First-principles data

1. CdZn3O4 (Imm2), on the lattice of MgZn3O4: PBEsol average nearest-neighbor distance 1.962 Å, average of the 5 shortest interatomic distances from the Cd site 2.163 Å